Computed values

Calculations on Ag<sub>5</sub>Pt<sub>3</sub> (R-3m) with r²SCAN yield a formation enthalpy of 0.0 eV/atom. Calculations on Na2MgSiO4 (Pc) with strained cells' stresses (r2SCAN) yield a longitudinal elastic modulus (AMSET input) of 130 GPa. With r²SCAN, we obtain for scheelite-type yttrium arsenate an optical dielectric constant calculated with r2SCAN of 3.69. Calculations on BaCrReO6 (P312) with r²SCAN yield a crystallographic density D<sub>x</sub> of 5.95 g cm⁻³, an energy relative to competing phases of 39 meV per atom and an energy of cohesion of 5.66 eV/atom.